compound; symmetry; case; method; remark; result
GaN; -; Li_Ga–B_Ga center, net spin 1 μB at charge +1 and 0 μB at charge 0, in a metastable form at charge 0; HISS + one-dimensional multiphonon theory with HSE06 coupling; "the same atoms are lower as another defect; from an extrapolated curve; such values missed their lab check badly, and real capture can be far faster"; direct NMP hole capture cross section, 300 K, charge state 0 2e-16 cm²
4H-SiC; -; Mg_Si–Ge_Si center, on the hexagonal site of Si and the quasi-cubic site of Si, net spin 2 μB at charge 0 and 1 μB at charge -1; DD-r2SCAN + one-dimensional multiphonon theory with HSE06 coupling; "the pair isn't bound at some charges; the carrier changes its orbital on the way; from an extrapolated curve; such values missed their lab check badly, and real capture can be far faster"; direct NMP hole capture cross section, 300 K, charge state -1 6.7e-15 cm²
Si2N2O; Cmc21; P on Si's site, net spin 0 μB at charge +1 and 1 μB at charge 0; HISS + one-dimensional multiphonon theory with HSE06 coupling; "one charge is never the lowest (negative U); the carrier changes its orbital on the way; from an extrapolated curve; other routes probably dominate; such values missed their lab check badly, and real capture can be far faster"; direct multiphonon-emission cross section for conduction-band electron capture at 300 K, q = +1 3.7e-15 cm²
diamond cubic Si; Fd-3m; Au on Si's site next to interstitial Li, net spin 3 μB at charge +1 and 2 μB at charge 0; DD-r2SCAN + one-dimensional multiphonon theory with HSE06 coupling; "the spin is unsure; such values missed their lab check badly, and real capture can be far faster"; direct NMP hole capture cross section, 300 K, charge state 0 3.4e-15 cm²
bixbyite In2O3; Ia-3; Ir_In, on the In site with 6 O neighbours at a mean 2.18 Å, net spin 2 μB at charge +2 and 1 μB at charge +1; HSE06 + one-dimensional multiphonon theory; "from an extrapolated curve; other routes probably dominate; such values missed their lab check badly, and real capture can be far faster"; "direct multiphonon-emission cross section for conduction-band electron capture at 300 K, q = +2 1.4e-15 cm²; direct multiphonon-emission cross section for conduction-band electron capture at 150 K, q = +2 1.4e-15 cm²; direct multiphonon-emission cross section for conduction-band electron capture at 450 K, q = +2 1.7e-15 cm²; C_n (300 K, direct multiphonon capture, defect charge q = +2 before capture) 3.5e-08 cm³/s; E_a of the electron capture cross section around 300 K, defect initially in charge state +2 0.01 eV"
GaP; -; Sb_Ga, net spin 0 μB at charge +2 and 1 μB at charge +1; DD-r2SCAN + one-dimensional multiphonon theory with HSE06 coupling; "other routes probably dominate; such values missed their lab check badly, and real capture can be far faster"; direct NMP hole capture cross section, 300 K, charge state +1 2.7e-23 cm²
α-quartz SiO2; P3221; C on Si's site next to F on O's site, net spin 1 μB at charge 0 and 0 μB at charge -1, in a metastable form at charge -1; r2SCAN + one-dimensional multiphonon theory with HSE06 coupling; "it has rearranged away from the named sites; such values missed their lab check badly, and real capture can be far faster"; direct multiphonon-emission cross section for conduction-band electron capture at 300 K, q = 0 4.3e-15 cm²
m-HfO2; -; H_i–In_Hf center, net spin 1 μB at charge -1 and 0 μB at charge -2, in a metastable form at charge -2; HISS + one-dimensional multiphonon theory with HSE06 coupling; "one charge is never the lowest (negative U); a lower electronic state was found; the pair isn't bound at some charges; such values missed their lab check badly, and real capture can be far faster"; direct multiphonon-emission cross section for conduction-band electron capture at 300 K, q = -1 3e-19 cm²
rutile TiO2; P42/mnm; Ni on Ti's site, net spin 1 μB at charge +1 and 0 μB at charge 0; HISS + one-dimensional multiphonon theory with HSE06 coupling; "one charge is never the lowest (negative U); the spin is unsure; the same atoms are lower as another defect; a lower electronic state was found; depends on the cell's size; the host also self-traps holes; from an extrapolated curve; such values missed their lab check badly, and real capture can be far faster"; direct NMP hole capture cross section, 300 K, charge state 0 1.5e-14 cm²
C; Fd-3m; Ti_C, net spin 0 μB at charge 0 and 1 μB at charge -1; DD-r2SCAN + one-dimensional multiphonon theory with HSE06 coupling; "from an extrapolated curve; depends on where the coupling is taken; such values missed their lab check badly, and real capture can be far faster"; direct multiphonon-emission cross section for conduction-band electron capture at 300 K, q = 0 3.7e-19 cm²
fluorite CeO2; -; V_O, net spin 0 μB at charge +2 and 1 μB at charge +1; HSE06 + one-dimensional multiphonon theory; "near or past the s-wave limit, so it only shows fast capture; such values missed their lab check badly, and real capture can be far faster"; "direct multiphonon-emission cross section for conduction-band electron capture at 300 K, q = +2 2.1e-13 cm²; direct multiphonon-emission cross section for conduction-band electron capture at 150 K, q = +2 4.4e-13 cm²; direct multiphonon-emission cross section for conduction-band electron capture at 450 K, q = +2 1.3e-13 cm²; C_n (300 K, direct multiphonon capture, defect charge q = +2 before capture) 1.2e-06 cm³/s; E_a of the electron capture cross section around 300 K, defect initially in charge state +2 -0.03 eV"
GaAs; -; O_As, net spin 0 μB at charge +1 and 1 μB at charge 0; r2SCAN + one-dimensional multiphonon theory with HSE06 coupling; "one charge is never the lowest (negative U); near or past the s-wave limit, so it only shows fast capture; such values missed their lab check badly, and real capture can be far faster"; direct multiphonon-emission cross section for conduction-band electron capture at 300 K, q = +1 4.9e-13 cm²
wurtzite AlN; P63mc; Mg on Al's site next to interstitial H, net spin 1 μB at charge -1 and 0 μB at charge -2; DD-r2SCAN + one-dimensional multiphonon theory with HSE06 coupling; "one charge is never the lowest (negative U); the pair isn't bound at some charges; such values missed their lab check badly, and real capture can be far faster"; direct multiphonon-emission cross section for conduction-band electron capture at 300 K, q = -1 7.5e-20 cm²
bixbyite Y2O3; -; Zr_Y, on the Y site with 6 O neighbours at a mean 2.28 Å, net spin 1 μB at charge 0 and 0 μB at charge -1, in a metastable form at charge 0; r2SCAN + one-dimensional multiphonon theory with HSE06 coupling; such values missed their lab check badly, and real capture can be far faster; direct multiphonon-emission cross section for conduction-band electron capture at 300 K, q = 0 7.7e-17 cm²
rutile SnO2; P4_2/mnm; Sc_Sn, net spin 2 μB at charge +1 and 1 μB at charge 0; DD-r2SCAN + one-dimensional multiphonon theory with HSE06 coupling; "from an extrapolated curve; such values missed their lab check badly, and real capture can be far faster"; direct NMP hole capture cross section, 300 K, charge state 0 1.2e-14 cm²
ordered Hf0.5Zr0.5O2; Pc; H_i–V_O center, on the O site with 2 Hf + 2 Zr neighbours at a mean 2.19 Å, net spin 1 μB at charge 0 and 0 μB at charge -1, in a metastable form at charge 0; HSE06 + one-dimensional multiphonon theory; "one charge is never the lowest (negative U); one vibration describes it poorly; near or past the s-wave limit, so it only shows fast capture; such values missed their lab check badly, and real capture can be far faster"; "direct multiphonon-emission cross section for conduction-band electron capture at 300 K, q = 0 9.4e-14 cm²; direct multiphonon-emission cross section for conduction-band electron capture at 150 K, q = 0 1.5e-13 cm²; direct multiphonon-emission cross section for conduction-band electron capture at 450 K, q = 0 6.8e-14 cm²; C_n (300 K, direct multiphonon capture, defect charge q = 0 before capture) 8.1e-07 cm³/s; E_a of the electron capture cross section around 300 K, defect initially in charge state 0 -0.02 eV"